Calculated properties

compound, system, method, remark, shortest bond from adsorbate Mo to surface Mo [Å], smallest bond length between Cl of the adsorbate and Al of the surface [Å], smallest bond length between Cl of the adsorbate and Mo of the surface [Å], smallest bond length between O of the adsorbate and Al of the surface [Å], smallest bond length between O of the adsorbate and Mo of the surface [Å], max. Mo-Cl bond length (adsorbate) [Å]
MoOCl4 adsorbed on Mo(321) with an Al precoverage of 5.4 nm⁻², 1.11 nm² surface supercell, rev-vdW-DF2, an adsorbed state may be short-lived; it may split as it lands, 2.54, 2.30, 2.53, 1.87, 2.31, 2.74